compound & case & method & remark & result \\
\hline
GaN(0001), with three Cl for every four top Ga atoms & etch step *GaCl2 + *N + HF(g) + H2O(g) → *GaCl2-F + *N-H + H2O(g), where F is shared with Ga (HF splitting its H-F bond over GaCl2 and N, with H2O as the proton's relay), 1.05 nm² cell & rev-vdW-DF2//r2SCAN+rVV10 & not checked against measurements; a higher saddle may lie on the way; other bonds change too; the polar slab has an unscreened field; the product isn't quite the equation's; the saddle covers only a later part of the step; the saddle covers only part of the step & barrier for the reverse step, starting from the adsorbed products 1.30 eV \\
amorphous Si$_3$N$_4$ with NH$_2$ and NH surface densities of 4.3 and 4.3 nm⁻² & etch step (*N)3Si(NH2) + HF(g) → (*N)2SiF(NH2) + *NH (HF breaking the Si-N back bond), reacting Si initially has N nearest neighbors at 1.73, 1.73, 1.79 and 1.79 Å and loses its bond to the one at 1.79 Å, 1.16 nm² cell & HSE06-D3(BJ)//r2SCAN+rVV10 & r2SCAN+rVV10 missed its lab check on barriers; a higher saddle may lie on the way; its edge-sharing tetrahedra may be unusually reactive; one patch of a glass that a learned potential made; one site of one small amorphous model; the product has a lower form; the surface is metastable, as it has a lower form & E$_a$,rev 1.72 eV \\
bare a-Al$_2$O$_3$ & etch step *AlCl + HCl(g) → *AlCl-Cl + H (on 1 Cl) (HCl splitting its H-Cl bond; once the site has reacted with 1 HCl), r(Al–O) 1.71, 1.79 and 1.82 Å, r(Al–Cl) 2.11 Å in the initial state, 1.11 nm² cell & RPBE//r2SCAN+rVV10 & not checked against measurements; a lower path may exist; one patch of a glass that a learned potential made; other bonds change too; the product isn't quite the equation's & E$_a$,rev 0.78 eV \\
Ge(100)-(2×1), with one H on each dimer atom & etch step (*Ge)2(*GeH)GeCl + Cl(g) → (*Ge)2GeCl2 + *GeH• (Cl• breaking the Ge-Ge dimer bond), 1.28 nm² cell & rev-vdW-DF2//r2SCAN+rVV10 & r2SCAN+rVV10 missed its lab check on barriers; a barrierless path may exist; a lower path may exist; its electronic state is in doubt; semilocal DFT tends to lower or remove radicals' barriers; the etchant has already bound at the start; the saddle covers only part of the step; the saddle may be that of another motion & reverse reaction barrier 0.15 eV \\
(2×1)-reconstructed Si(100) surface with each dimer atom capped by a single Cl & etch step (*Si)SiCl3 + H2O(g) → *SiH + SiCl3(OH)(g) (H2O breaking the last Si-Si back bond; once the site has reacted with 2 Cl2), lateral cell size: 1.18 nm² & r2SCAN+rVV10 & this method missed its lab check on barriers; includes the strain of a crowded layer; may include the relief of strain in an etched pit; the saddle covers only part of the step; the saddle may be that of another motion & ΔE‡_rev (adsorbed products → TS) 3.97 eV \\
Si$_{0.5}$Ge$_{0.5}$(100)-2×1 capped with one Cl per dimer atom & etch step (*Ge)2(*GeCl)SiCl + Cl(g) → (*Ge)(*GeCl)SiCl2 + *Ge• (Cl• breaking the Si-Ge back bond, from the Si side), initial bond lengths at one Si site: Si–Cl 2.04 Å, Si–Ge 2.38, 2.39, 2.46 Å, cell area 1.22 nm² & RPBE//r2SCAN+rVV10 & r2SCAN+rVV10 missed its lab check on barriers; a structure isn't fully relaxed; its electronic state is in doubt; one random arrangement of the alloy; semilocal DFT tends to lower or remove radicals' barriers; the saddle may be that of another motion & reverse reaction barrier 0.99 eV \\
pristine Ta(110) surface & reaction MoCl4* → MoCl3* + Cl* (further dissociation; following MoCl5 → MoCl4* + Cl*; the grafted Mo is bonded to four Ta of the surface), 1.23 nm² simulation cell & rev-vdW-DF2//r2SCAN+rVV10 & not checked against measurements; a lower path may exist; other bonds change too; the starting surface has a lower form & E$_a$,rev 0.46 eV \\
O vacancy near the interface of SiO$_2$ on Si$_{0.5}$Ge$_{0.5}$(001) strained to Si & 5.7 Å into the amorphous SiO2 from interface 1, total charge 0, reaction: Si-Si + H2 → Si-H + H-Si & HSE06 hybrid DFT & one path at one site in one model; not checked against measurements & E$_a$,rev 3.53 eV \\
α-cristobalite SiO2(101) with 4.9 single silanols per nm² & reaction O-In(NMe2)2* + NH3 → O-In(NH2)(NMe2)* + HNMe2 (co-reactant's ligand exchange; following O-H* + In(NMe2)3 → O-In(NMe2)2* + HNMe2; the grafted In is bonded to one O and one OH of the surface), 1.63 nm² cell & rev-vdW-DF2//r2SCAN+rVV10 & r2SCAN+rVV10 missed its lab check on barriers; a barrierless path may exist; a higher saddle may lie on the way; a lower path may exist; the saddle covers only a later part of the step; the saddle covers only part of the step; the starting surface has a lower form & ΔE‡_rev (adsorbed products → TS) 0.06 eV \\
V_O near the SiO$_2$/GaN interface on the polar faces of GaN & 3.0 Å into the amorphous SiO2 from interface 1, the Ga face, (0001), of GaN against SiO2, total charge 0, reaction: among the atoms of Si-Si + a free H atom, a step that breaks Ga-O and forms Si-H & HSE06 hybrid DFT & one path at one site in one model; a more direct path may be much lower; a doubtful saddle; no saddle lies above both ends; not checked against measurements & E$_a$,rev 0.65 eV \\
chlorinated (-111) facet of m-HfO$_2$ carrying 9.2 Cl per square nanometre & ligand transfer Cl* + Al(CH3)3 → CH3* + AlCl(CH3)2, which hands CH3 to a top Hf atom (originally bonded to 4 O and 3 Cl), in-plane supercell area: 1.31 nm2 & r2SCAN+rVV10 & this method missed its lab check on barriers; a far lower form of the product probably exists; a lower path may exist; includes the strain of a crowded layer & barrier for the reverse step, starting from the adsorbed products 0.85 eV \\
an N vacancy near the interface of Al2O3 on Al0.25Ga0.75N(0001) & 6.1 Å into the Al0.25Ga0.75N from interface 2, the N face, (000-1), of Al0.25Ga0.75N against Al2O3, total charge +1, reaction: the N vacancy + H2 → 2 H on its cations & HISS & one path at one site in one model; the H2 is bound to the site; more than one step, with one saddle converged; not checked against measurements & E$_a$,rev 2.06 eV \\
O vacancy close to the In$_{0.5}$Ga$_{0.5}$As(110)/Al$_2$O$_3$ interface & 0.3 Å into the amorphous Al2O3 from interface 1, the upper (110) face of In0.5Ga0.5As against Al2O3, total charge +1, reaction: H in the O vacancy → the vacancy + H on a nearby anion & HISS & one path at one site in one model; may include a change elsewhere in the stack; the climb out of an intermediate well exceeds this barrier; more than one step, with one saddle converged; the products have a lower arrangement; not checked against measurements & E$_a$,rev 0.14 eV \\
hydroxylated anatase TiO$_2$(001) (4.7 terminal OH nm⁻²) & reaction O-H* + SiH(NMe2)3 → O-SiH(NMe2)2* + HNMe2 (first ligand exchange), 1.28 nm² simulation cell & RPBE//r2SCAN+rVV10 & r2SCAN+rVV10 missed its lab check on barriers; a barrierless path may exist; a higher saddle may lie on the way; a lower path may exist; the saddle covers only a later part of the step; the saddle covers only part of the step & ΔE‡_rev (adsorbed products) 0.52 eV \\
Si dangling bond (O_3≡Si•) near the interface of nitrided SiO$_2$ on Si-strained Si$_{0.75}$Ge$_{0.25}$(110) & 6.1 Å into the amorphous SiO2 from interface 1, total charge 0, reaction: Si• + H2O → Si-OH + H & HISS & one path at one site in one model; the bonds that change differ from those named; only one step of a longer route, starting from an intermediate; the products have a lower arrangement; not checked against measurements & E$_a$,rev 1.09 eV \\
V_O defect in the vicinity of the interface between HfO$_2$/SiO$_2$ and Si$_{0.75}$Ge$_{0.25}$(001) coherently strained to Si & 0.3 Å into the Si0.75Ge0.25 from interface 1, the upper (001) face of Si0.75Ge0.25 against SiO2, total charge 0, reaction: Si-Si + H2S → Si-SH + H-Si & r2SCAN meta-GGA & one path at one site in one model; an end point may not be fully relaxed; more than one step, with one saddle converged; the path dips below its end; not checked against measurements & E$_a$,rev 0.24 eV \\
HfF4(100) & ligand transfer F* + AlCl(CH3)2 → CH3* + AlFCl(CH3), which hands CH3 to a top Hf atom (originally bonded to 6 F; already with 2 CH3 in place of as many F), 1.52 nm² cell & ωB97M-V//r2SCAN+rVV10 & r2SCAN+rVV10 missed its lab check on barriers; a lower path may exist; other bonds change too; the barrier may be largely the molecule's release from another site & barrier for the reverse step, starting from the adsorbed products 1.23 eV \\
hydrogen-passivated (2×1) reconstruction of the germanium (001) surface, outside the reaction site & reaction SbH3(g) → SbH2* + H* (dissociative adsorption; SbH2 goes to the Sn atom and H to the Ge atom) at the two atoms of one dimer (bare Ge and bare Sn), 2.56 nm² simulation cell & HSE06-D3(BJ)//r2SCAN+rVV10 & r2SCAN+rVV10 missed its lab check on barriers; one fragment hasn't reached its own site; other bonds change too & E$_a$,rev 1.40 eV \\
bare germanium (001) wafer surface, 2×1 reconstructed & reaction SiH2Cl2(g) → SiHCl2* + H* (dissociative adsorption; SiHCl2 goes to the B atom and H to the Ge atom) at the two atoms of one dimer (bare Ge and bare B), 2.56 nm² simulation cell & RPBE//r2SCAN+rVV10 & r2SCAN+rVV10 missed its lab check on barriers; a higher saddle may lie on the way; one fragment hasn't reached its own site; other bonds change too; the saddle covers only a later part of the step; the saddle covers only part of the step & E$_a$,rev 1.06 eV \\
threefold-coordinated Si atom bonded to two Si and one O, close to the HfO$_2$/Si(001) interface & 0.4 Å into the Si from interface 1, the upper (001) face of Si against HfO2, total charge 0, reaction: Si-H + H2O → Si-OH + H2 & r2SCAN+rVV10 & one path at one site in one model; more than one step, with one saddle converged; not checked against measurements & E$_a$,rev 2.05 eV \\
adsorbate-free RuO$_2$(110) & etch step *OH + *OH → *O + H2O(g) (H2O forming from OH and a neighbouring OH; once the site has reacted with 2 HF), in-plane supercell area: 1.18 nm2 & RPBE//r2SCAN+rVV10 & not checked against measurements; its electronic state is in doubt; other bonds change too; r2SCAN+rVV10's magnetism here may be an artefact; the initial surface may have a lower form & barrier for the reverse step, starting from the adsorbed products 1.13 eV \\
regular Ga-O bond near the interface of amorphous SiO$_2$ on β-Ga$_2$O$_3$(-201) & 0.0 Å into the β-Ga2O3 from interface 1, total charge 0, reaction: Ga-O + NH3 → Ga-NH2 + H-O & HSE06 hybrid DFT & one path at one site in one model; an end point may not be fully relaxed; the climb out of an intermediate well exceeds this barrier; more than one step, with one saddle converged; not checked against measurements & E$_a$,rev 0.24 eV \\
V_O defect in the vicinity of the polar-face 4H-SiC/nitrided SiO$_2$ interface & 0.4 Å into the amorphous SiO2 from interface 1, the Si face, (0001), of 4H-SiC against nitrided SiO2, total charge 0, reaction: Si-Si + NH3 → Si-NH2 + H-Si & HISS & one path at one site in one model; an end point may not be fully relaxed; may include a change elsewhere in the stack; more than one step, with one saddle converged; not checked against measurements & E$_a$,rev 1.48 eV \\
amorphous InGaZnO$_4$ slab with an areal density of 6.9 OH per nm² & etch step *Zn + *OH + HF(g) + NH3(g) → *Zn-F + H2O(g) + NH3(g) (HF turning OH into H2O, with NH3 as the proton's relay, with its F going to Zn), in-plane supercell area: 1.16 nm2 & RPBE//r2SCAN+rVV10 & not checked against measurements; a higher saddle may lie on the way; one patch of a glass that a learned potential made; the product is barely a minimum; the saddle covers only a later part of the step; the saddle covers only part of the step; the surface is metastable, as it has a lower form & barrier for the reverse step, starting from the adsorbed products 0.01 eV \\